crystal & system & method & remark & ²⁷Al isotropic hyperfine coupling constant [MHz] & ²⁷Al anisotropic hyperfine constant b (A∥ = a + 2b) [MHz] \\
\hline
corundum (Al$_{2}$O$_{3}$) & substitutional carbon impurity at the aluminum site, charge +3, spin 1, about C1 symmetry, nucleus: Al with 6 O at 1.83 to 1.99 Å, 1.85 Å from the atom with the most spin & DFT-HSE06 & the isotropic part lacks core polarization & -14.3 & 0.62 \\
AlN & substitutional oxygen impurity at the nitrogen site paired with an aluminum vacancy, charge 0, spin 1, about Cs symmetry, nucleus: Al with 4 N at 1.88 to 1.89 Å, 1.88 Å from the atom with the most spin, mean of 2 alike & r2SCAN on HSE06 geometries & the isotropic part lacks core polarization & -11.8 & 0.68 \\